First-principles data

crystal; symmetry; case; theory; remark; result
AuCoSn₂; P3m1; (0001) biaxial strain, ε = +1.5%; GGA-PBEsol; doubtful: the average over energy may be far from the value at the Fermi level itself, and can even change the other way; density of states within about 0.4 eV of the Fermi energy 0.689 states/eV per atom
Pb₃H₅Br; Cmc2₁; under 4.5 GPa pressure; r²SCAN; -; density of states within about 0.4 eV of the Fermi energy 0.088 states/eV per atom
WMo2ReS8; Pmm2; +0.75% uniaxial strain along [001]; PBE+D3(BJ); -; "density of states within about 0.4 eV of the Fermi energy 0.235 states/eV per atom; energy relative to the unstrained structure 0.526 meV atom⁻¹; σ (uniaxial, tension positive) 1.376 GPa"
Ta₃NbTi₂C₆; C2; under 5 GPa pressure; GGA-PBEsol; -; density of states within about 0.4 eV of the Fermi energy 0.310 states/eV per atom
Nb₄Pb₄C₅Ge₃; P3m1; -; DFT-LDA; -; density of states within about 0.4 eV of the Fermi energy 0.576 states/eV per atom
Cu₃Se₂Te; P3m1; (0001) plane strained biaxially by +3%, remaining dimensions unchanged; DFT-LDA; -; density of states within about 0.4 eV of the Fermi energy 0.360 states/eV per atom
VIr₂NbO₈; Pm; -; r²SCAN; doubtful: the average over energy may be far from the value at the Fermi level itself, and can even change the other way; density of states within about 0.4 eV of the Fermi energy 0.357 states/eV per atom
CoMgTi₄O₈; F4̄3m; -; GGA-PBEsol; doubtful; "density of states within about 0.4 eV of the Fermi energy 0.632 states/eV per atom; highest spin magnetic moment among all atomic sites 1.955 Bohr magnetons"
AgCuAs₂S₂; Pmn2₁; -; PBE+D3(BJ); -; density of states within about 0.4 eV of the Fermi energy 0.094 states/eV per atom
InAlSb₂; Cm; -1% [010] uniaxial strain; GGA-PBEsol; -; "density of states within about 0.4 eV of the Fermi energy 0.517 states/eV per atom; energy relative to the unstrained structure 0.365 meV atom⁻¹; σ (uniaxial, tension positive) -0.441 GPa"
WMoN2; Imm2; +1.2% uniaxial strain along [010]; GGA-PBEsol; -; density of states within about 0.4 eV of the Fermi energy 0.551 states/eV per atom
FeS; P4/nmm; -; DFT-LDA; -; density of states within about 0.4 eV of the Fermi energy 0.689 states/eV per atom
LiGaTaP3; Ama2; -; GGA-PBE; -; density of states within about 0.4 eV of the Fermi energy 0.305 states/eV per atom
LiVSSe; Cm; -; GGA-PBEsol; -; "density of states within about 0.4 eV of the Fermi energy 0.615 states/eV per atom; highest spin magnetic moment among all atomic sites 1.351 Bohr magnetons"
Mg2VO4; Fd-3m; spins alternating (001) planes; DFT-LDA; doubtful: the average over energy may be far from the value at the Fermi level itself, and can even change the other way; density of states within about 0.4 eV of the Fermi energy 0.390 states/eV per atom
Ta₂NbC₃; P6̄m2; -; GGA-PBEsol; -; density of states within about 0.4 eV of the Fermi energy 0.438 states/eV per atom
NbBi₂O₆; Pbca; under 20 GPa pressure; GGA-PBEsol; -; density of states within about 0.4 eV of the Fermi energy 0.338 states/eV per atom
Pb₃C₂Ge; Cm; -; r²SCAN; -; density of states within about 0.4 eV of the Fermi energy 0.242 states/eV per atom
Ni₆Li₆Zn₂SnGe; Fmm2; -; GGA-PBE; -; density of states within about 0.4 eV of the Fermi energy 0.611 states/eV per atom
Zr₅Si₃; I4/mcm; -; GGA-PBE; -; density of states within about 0.4 eV of the Fermi energy 0.940 states/eV per atom
TaWMo₂S₈; P3m1; in the unit cell of TaWMo₂Se₈; r²SCAN; doubtful; density of states within about 0.4 eV of the Fermi energy 0.181 states/eV per atom
Pt5SSe5Te4; P3m1; -1% biaxial strain in the (0001) plane; DFT-LDA; -; density of states within about 0.4 eV of the Fermi energy 0.330 states/eV per atom
Cu₁₂Sn₂SiGe; Fmm2; (010) biaxial strain, ε = -3%; r²SCAN; -; density of states within about 0.4 eV of the Fermi energy 0.243 states/eV per atom
Cs₂K₂NCl; Pm; -; r2SCAN+rVV10; -; density of states within about 0.4 eV of the Fermi energy 0.490 states/eV per atom
Ti2MoAlC2; P63mc; -; GGA-PBE; -; density of states within about 0.4 eV of the Fermi energy 0.357 states/eV per atom
TiTaNbCo₉; P4mm; -; revPBE+SOC; -; density of states within about 0.4 eV of the Fermi energy 1.099 states/eV per atom
Zr₆CN₅; C2/m; -; GGA-PBE; -; density of states within about 0.4 eV of the Fermi energy 0.299 states/eV per atom
Fe2PBr; P4mm; spins alternating (110) planes; PBE+D3(BJ); -; "density of states within about 0.4 eV of the Fermi energy 0.852 states/eV per atom; highest spin magnetic moment among all atomic sites 1.688 Bohr magnetons; E − E_FM (reference started ferromagnetic) 51.79 meV per Fe atom"
VMo₃S₆Se₂; Pm; in the unit cell of TaMo₃S₆Se₂; PBE+D3(BJ); doubtful; density of states within about 0.4 eV of the Fermi energy 0.257 states/eV per atom
ZrNi₆Si₆; P6/mmm; -; GGA-PBEsol; -; density of states within about 0.4 eV of the Fermi energy 0.568 states/eV per atom
HfZr₂Ti₃N₆; P3m1; (112̄0) biaxial strain, ε = +1%; GGA-PBE; -; "density of states within about 0.4 eV of the Fermi energy 0.392 states/eV per atom; energy relative to the unstrained structure 3.323 meV atom⁻¹; average in-plane stress (tensile positive) 4.978 GPa"
ZrAlFe₄; Pmma; FM state; GGA-PBEsol; -; "density of states within about 0.4 eV of the Fermi energy 0.868 states/eV per atom; spin polarization near the Fermi level -4.16 %; highest spin magnetic moment among all atomic sites 1.735 Bohr magnetons"